Simulation summary

compound, case, functional, remark, result
amorphous 1:3:2 indium-gallium-zinc oxide, "In atom (neighbours O at 2.08, 2.08, 2.14, 2.31 and 2.31 Å; nearest metal Zn at 3.17 Å; 4.2 Å from the defect) at an O vacancy (charge +1; the missing O was bonded to 2 In and 2 Zn; nearest metals In at 1.9 Å, In at 2.3 Å, Zn at 2.3 Å, Zn at 2.4 Å and Zn at 3.4 Å)", HSE06 on r2SCAN geometries, a learned potential made the glass; this form is never the stable one in HSE06, net s spin on the atom (in its PAW sphere) 0.014 electrons; net p spin on the atom (in its PAW sphere) 0.005 electrons; net d spin on the atom (in its PAW sphere) 0.000 electrons
gas-phase dissociative ionization e⁻ + AsH(NHMe)2 → As(NHMe)2⁺ + H + 2 e⁻, -, ωB97M-V//ωB97X-D3(BJ), not checked against measurements, thermochemical threshold energy at 0 K 8.79 eV
underdense amorphous InGaZnO₄ of density 5.53 g/cm³, "O atom (neighbours Zn at 2.03 Å (which has 4 O), In at 2.05 Å (4 O), In at 2.10 Å (5 O); 2.81 Å from the defect) at an O vacancy holding one H (charge +1; as H on metal; the missing O was bonded to 3 In and 1 Ga; nearest metals Ga at 1.9 Å, In at 2.3 Å, In at 2.4 Å, In at 2.5 Å and In at 3.0 Å)", HSE06 ΔSCF on r2SCAN geometries, "not checked against measurements; a learned potential made the glass; without the cell's charged background, about 0.2 eV higher per unit of positive charge", core-level O 1s binding-energy shift (relative to its element's mean in the defect-free film) 0.32 eV
a free-standing (0001) film of 3 cation layers cut from wurtzite (P63mc) AlN, "2×2 cell, with 3 × (F⁻ added on the positive face and H⁺ added on the negative face) per 33 Å² cell", PBEsol on r2SCAN+rVV10 geometries, not checked against measurements, "surface energy (mean of both faces, relative to the crystal and free HF at 0 K) -0.05 J/m²; energy relative to the bulk wurtzite (P63mc) phase and free HF at 0 K -18.4 meV per cation"